Computed values

monoclinic gallium oxide, Al$_{\mathrm{Ga}}$–Zr$_{\mathrm{Ga}}$ center, charge +1, on the Ga site with 6 O at 1.94 to 2.07 Å, atom: O with 1 Ga at 1.87 Å, 1 Al at 1.91 Å and 1 Zr at 2.02 Å, 1.9 Å from the defect / DFT-r2SCAN / ground-state Bader charge of O -1.39 e / defect-induced change in the Bader charge on oxygen -0.09 e
clean Pd(111) surface, C atom (bonded to 2 H and 2 C; one of 2 alike) of intact adsorbed Ru(EtCp)2, surface coverage 0.95 nm⁻² / PBEsol ΔSCF on r2SCAN+rVV10 geometries (remark: not checked against measurements; partly dissociated, with a bond stretched by over 18%) / core-level C 1s binding-energy shift (relative to C bonded to 2 H and 2 C in gaseous Ru(EtCp)2, after adding the adsorbate-free surface's work function) -0.57 eV
polar Pca2₁ phase of ZrO$_{2}$ with 6.25 cat.% La and 6.25 cat.% Ta, Zr$_{28}$La$_{2}$Ta$_{2}$O$_{64}$ SQS (one configuration), (001) film strained biaxially by +2%, collective polarization reversal with role reversal of polar and spacer layers / DFT-r2SCAN (remark: not checked against measurements) / E$_{reversed}$ − E$_{initial}$ (dopants fixed in place) -3.5 meV per formula unit / ferroelectric polarization P$_{s}$ along c, half of the total reversal 2P_s 38.2 μC cm⁻²
GaN(10$\bar{1}$0), initially unterminated, after 2.0 N/nm² were exchanged for 3 F each, reaction N(surface) + 3 HF(g) → 3 F(surface) + NH3(g), periodic surface cell, 0.99 nm² in area / RPBE//r2SCAN+rVV10 (remark: not checked against measurements) / cumulative average reaction energy up to this coverage, starting from zero -3.30 eV / ΔE$_{r}$ averaged over the coverage interval starting at 1.0 nm⁻² and ending at this coverage -2.99 eV
cubic carbon (Fd$\bar{3}$m, no. 227), Zn$_{\mathrm{i}}$ / DD-RSH-CAM (remark: a lower state may be missing; not converged with the cell's size; this method missed its lab check) / charge-state transition level (0/−1) referenced to the VBM 2.84 eV / charge-state transition level (0/−1) under the CBM 2.72 eV / charge-state transition level (−1/−2) referenced to the VBM 5.01 eV / charge-state transition level (−1/−2) under the CBM 0.55 eV
amorphous Ga-Zn oxide (Ga:Zn = 1:1), O atom (bonded to 2 Ga and 1 Zn; to 2 Ga and 2 Zn without the defect; 3.00 Å from the defect) at interstitial H (charge +1; as a hydroxyl; nearest metals Ga at 2.4 Å, Zn at 2.6 Å, Zn at 2.9 Å, Ga at 3.2 Å and Zn at 3.2 Å) / DFT-r2SCAN (remark: such values missed their lab check; a learned potential made the glass; includes a lasting rearrangement of the glass) / ¹⁷O QCC (C_Q) 5.21 MHz / EFG asymmetry parameter η 0.57
In$_{2}$O$_{3}$ in the amorphous state, O atom (bonded to 3 In; to 4 In without the defect; 1.86 Å from the defect) at interstitial H (charge +1; as a hydroxyl; nearest metals In at 2.4 Å, In at 2.6 Å, In at 2.7 Å, In at 2.9 Å and In at 3.0 Å) / LAK on r2SCAN geometries (remark: such values missed their lab check; a learned potential made the glass; the sign means little, as η is near 1) / ¹⁷O QCC (C_Q) 4.11 MHz
amorphous In-Ga-Zn oxide (In:Ga:Zn = 1:4:1), Ga atom (bonded to 4 O at 1.83 to 1.94 Å), defect-free, quenched sample 8 / LAK on r2SCAN geometries (remark: such values missed their lab check; a learned potential made the glass) / ⁷¹Ga quadrupole coupling constant (C_Q) 12.9 MHz
BH3 adsorbed on Ru(10-15) precovered with 1.8 acac per nm², 1.69 nm² cell, acac: acetylacetonate / rev-vdW-DF2 (remark: this method missed its lab check on clean surfaces) / adsorption energy ΔE$_{ads}$ (exothermic negative) -2.94 eV
abstraction reaction Pt(CH$_{3}$)$_{2}$(CO)$_{2}$ + OH → Pt(CH$_{2}$)(CH$_{3}$)(CO)$_{2}$ + H$_{2}$O in the gas phase / ωB97M-V//ωB97X-D3(BJ) / Eckart tunneling correction factor for the highest transition state at 100 °C 1 / Eckart tunneling correction factor for the highest transition state at 200 °C 1 / Eckart tunneling correction factor for the highest transition state at 300 °C 1 / Eckart tunneling correction factor for the highest transition state at 400 °C 1
amorphous In-Ga oxide (In:Ga = 1:2), O atom (bonded to 1 In and 2 Ga; 3.14 Å from the defect) at interstitial H (charge +1; as a hydroxyl; nearest metals Ga at 2.2 Å, Ga at 2.4 Å, Ga at 2.5 Å, In at 2.9 Å and Ga at 3.3 Å) / DFT-r2SCAN (remark: such values missed their lab check; a learned potential made the glass) / ¹⁷O QCC (C_Q) 4.59 MHz / EFG asymmetry parameter η 0.32
4H-silicon carbide (P6$_{3}$mc, no. 186), Ti$_{\mathrm{Si}}$–C$_{\mathrm{i}}$ center, 4H polytype, charge 0, on the Si site with 4 C at 1.88 to 1.89 Å and the C site with 4 Si at 1.89 Å, atom: C with 1 C at 1.34 Å, 1 Si at 1.73 Å and 1 Ti at 2.01 Å, part of the defect / DFT-r2SCAN / ground-state Bader charge of C -1.21 e
bare GaP(110) surface, reaction Be (adatom) + Ga (top layer) → Be (top layer) + Ga (adatom) (an adatom's exchange into the top layer), slab model with a 1.25 nm² lateral cell / ωB97M-V//r2SCAN+rVV10 (remark: not checked against measurements) / energy barrier 0.41 eV / E$_{a}$,rev 1.72 eV
single interstitial Au atom in a-HfO$_{2}$, total charge +2, E$_{F}$ halfway between the band edges, sample mean over cells with the metal at each cell's lowest-energy site / r2SCAN+rVV10 on r2SCAN geometries (remark: not checked against measurements; a learned potential made the glass; the glass settled further in some cells) / heat of solution relative to bulk Au 3.61 eV / incorporation energy relative to an isolated Au atom -0.21 eV
In–P oxidation by H$_{2}$O$_{2}$(aq) in InP modeled as the In(OH)$_{2}$(H$_{2}$O)-PH$_{2}$ cluster, 4 further explicit waters, etchant at 1 mol/L, a second alternative to the lowest path found, multistep oxidation / PBE0-D3(BJ)/SMD//B3LYP-D4 (remark: this method missed its lab check; the metal has fewer neighbors than in many solids, so may react far more easily than its film; the metal may hold too few waters; ωB97M-V's barriers on metals are below measured ones) / free energy of activation ΔG$_{act}$ (25 °C, max. rise from reactants or any prior minimum) 121.6 kJ/mol
AlAs (F-43m) with Be on 6.25% of the Al sites (1.4×10²¹ cm⁻³), periodic array of neutral dopants, at the undoped r2SCAN lattice, no spin-orbit coupling / LAK on r2SCAN geometries (remark: not checked against measurements) / dopant scattering strength for holes 0.18 eV from the band edge at scattering vector 0.78 Å⁻¹, as rms matrix element times cell volume 38 eV Å³
rutile TiO2 (P42/mnm), Mo on Ti's site, net spin 2 μB at charge 0 and 3 μB at charge -1, in a metastable form at charge 0 / DFT-r2SCAN (remark: depends on the cell's size; such energies were too low in their lab check) / vertical electron photoionization energy of the defect in charge state -1 0.73 eV
La$_{2}$Si$_{2}$O$_{7}$ in the amorphous state, reaction Si-O + H2 → Si-H + H-O of one molecule with one Si-O bond, one bond selected for low product energy, r = 1.64 Å, CN(attacked Si) = 4 O, CN(leaving O) = 1 Si + 2 La, angles to the bond at the leaving atom 96° and 108° / r2SCAN on r2SCAN+rVV10 geometries (remark: barely checked against measurements; a learned potential made the glass; other bonds change too; probably about 0.2 eV too low, to judge by coupled cluster on molecules; the search is unsure in glasses with a metal; the highest of 3 saddles; includes the molecule's move from another atom, where it may react more easily; a higher saddle may lie on the way) / activation energy relative to the molecule's lowest-energy state next to the bond 1.24 eV
near-interface V_As in a pseudomorphic In$_{0.5}$Ga$_{0.5}$As/InP(001) heterostructure, within In$_{0.5}$Ga$_{0.5}$As, 0.8 Å from interface no. 1 / HISS (remark: one site in one model; one charge is only metastable; the same calculation in HSE06 missed its lab check) / (-2/-3) charge transition level above the VBM of In$_{0.5}$Ga$_{0.5}$As 1.42 eV
diamond cubic silicon (Fd$\bar{3}$m, no. 227), Bi$_{\mathrm{Si}}$–S$_{\mathrm{Si}}$ center, spin-1/2 center with charge 0, near-Cs symmetry / DFT-HSE06 (remark: probably depends on the cell's size) / total spin population on the Bi atoms 0.01 electrons / total spin population on the S atoms 0.04 electrons / total spin population on the Si atoms 0.96 electrons
Ag diffusing along the Σ11 (113)[1$\bar{1}$0] STGB of fcc Ir / DFT-r2SCAN (remark: this method missed its lab check) / migration energy of the substitutional silver–iridium vacancy complex along [1$\bar{1}$0] 1.75 eV / migration energy of the substitutional silver–iridium vacancy complex along [33$\bar{2}$] 2.74 eV
short-circuited ZrN(111)/Pca2_1-ZrO$_{2}$(001)/ZrN(111) heterostructure with each electrode terminated by its Zr plane, 8 cation layers thick, ZrN (NaCl structure) strained to the film's in-plane lattice, single-domain state, abrupt interfaces, polarization zero at cubic fluorite / LDA on r2SCAN+rVV10 geometries (remark: the same calculation in r2SCAN+rVV10 missed its lab check; the electrode is strained by up to 6.2%; a band edge is near the Fermi level in r2SCAN+rVV10, so carriers may spill into the film; electrons in the film probably pin an interface's barrier; includes any change in the interface's bonding) / Φ$_{n}$(P away from electrode) − Φ$_{n}$(P toward electrode) 0.47 eV
WS$_{2}$ (2H polytype, P63/mmc) containing 5.7×10²⁰ V atoms per cm³ on 3.12% of its W lattice sites, layered bulk, periodic dopants (q = 0), undoped r2SCAN+rVV10 cell, w/o SOC / LAK on r2SCAN+rVV10 geometries (remark: not checked against measurements) / dopant scattering strength for holes 0.52 eV from the band edge at scattering vector 0.57 Å⁻¹, as rms matrix element times cell volume 96 eV Å³
(101) surface of α-cristobalite SiO$_{2}$ with 4.9 Q³ silanols/nm², band of the bend of CH bonded to two C and Zr (mixed with the C-C stretch of CH bonded to two C and Zr; the 4th highest in wavenumber of 6 such; 2 modes per cell) at the reacting site after the step O-SiMe3* + ZrCp(NMe2)3 → O-Zr(C5H5)(NMe2)2* + SiMe3(NMe2) (earlier: SiMe3(NMe2) binds at O-H and loses NMe2 as HNMe2), computational cell 1.6 nm² in area / rev-vdW-DF2 (remark: such values missed their lab check in r2SCAN+rVV10; the product may have lower forms) / intensity-weighted mean harmonic frequency 1019 cm^-1
OH/H-terminated Ge(100)-(2×1) (one of each per dimer, all OH on the same side of the dimer row), band of the antisymmetric C-H stretch of CH3 bonded to N (the highest in wavenumber of 3 such; one mode per cell) at the reacting site after the step O-H* + Hf(NEtMe)4 → O-Hf(NEtMe)3* + HNEtMe, computational cell 1.3 nm² in area / DFT-PBEsol (remark: not checked against measurements; the product may have lower forms) / I$_{IR}$ per cell (E ⊥ surface) 0.4 km/mol
N-Ga3 dangling bond near the polar GaN/Si$_{3}$N$_{4}$ interfaces, 1.0 Å into the GaN from interface 2, the N face, (000-1), of GaN against Si3N4, total charge 0, reaction: N• + H2 → N-H + H / DFT-r2SCAN (remark: one path at one site in one model; not checked against measurements) / ΔE(∞), reactants and products each at infinite separation 0.53 eV
cubic tantalum carbide (Fm$\bar{3}$m, no. 225), interstitial Br diffusion, ground state Br on a C site with the C atom pushed out, 1 bar each of HBr and H$_{2}$, dilute limit, no compound formation / RPBE + harmonic transition-state theory on rescaled r2SCAN geometries and vibrations (remark: not checked against measurements; the small cell strains the interstitial, raising its energy; the small cell strains the saddle, raising its energy; a lower path may have been missed) / log₁₀ of the permeability Φ (atoms m⁻¹ s⁻¹) at 100 °C -191.5 / log₁₀ of the permeability Φ (atoms m⁻¹ s⁻¹) at 400 °C -98.7 / log₁₀ of the permeability Φ (atoms m⁻¹ s⁻¹) at 800 °C -55.6
hexagonal hafnium diboride (P6/mmm, no. 191), vacancy-mediated migration of Co, occupying the Hf lattice site, associated with a missing Hf atom / optB86b-vdW on r2SCAN geometries (remark: the same calculation in r2SCAN missed its lab check; may not be converged with the cell's size; an upper bound) / E$_{a}$ for diffusion at constant c$_{v}$ 4.58 eV
HZO (Pc, no. 7), N$_{\mathrm{O}}$, on the O sublattice with 2 Hf and 2 Zr neighbours, average bond length 2.19 Å, total magnetization 0 μB for q = +5 and 1 μB for q = +4, in a metastable structure at q = +5 / HISS (remark: it has rearranged away from the named sites; one charge is never the lowest (negative U); an unsure charge correction; a lower structure may be missing) / generalised configuration coordinate offset ΔQ between the +5 and +4 charge states 3.04 amu^½ Å / max. atomic displacement, +5/+4 0.19 Å
hydroxylated wz-ZnO(0001) (5.6 μ-OH nm⁻²), surface Zn atom (bonded to 3 O, and to O of the adsorbate; 1.4 Å below the adsorbate-free surface's top heavy atom; one of 2 alike) beside the adsorbed product of the step OH* + HCOOH → O2CH* + H2O, surface coverage 0.92 nm⁻² / PBEsol ΔSCF on r2SCAN+rVV10 geometries (remark: the slab has an unscreened polarization field; the slab's own field lowers the top's lines by roughly 0.2 eV against the substrate's; its calibration, in a metal, may not carry over; the product may have lower forms) / BE(Zn 2p3/2) relative to E$_{vac}$ of the surface prior to adsorption (single-line experimental calibration) 1024.26 eV
the reaction Ti(cyclo[CCHCHCHCHCH])(C6H6)* → Ti(C6H6)* + cyclo[CCHCHCHCHCH]* on Si/Ti-terminated Ti5Si3(0001) / rev-vdW-DF2 (remark: the program warned about an electronic state; a much lower path may exist) / Ti-C separation at the saddle point for the dissociating bond 2.53 Å / ν‡ (magnitude of the imaginary frequency, fixed slab) 21 cm^-1 / ZPE difference between transition state and initial state 0.11 eV
PtHF$_{5}$* dissociation to PtF$_{5}$* + H* at the (111) surface of platinum / harmonic transition-state theory on RPBE//rev-vdW-DF2 (remark: the path may rise further; only an estimate, as no saddle converged; further bonds break past the saddle) / log10 of the forward rate coefficient in s⁻¹ at 200 °C -1.2 / log10 of the forward rate coefficient in s⁻¹ at 300 °C 1.2 / log10 of the forward rate coefficient in s⁻¹ at 400 °C 2.8 / log10 of the reverse rate constant in s⁻¹ at 300 °C, per site at unit coverages 1.4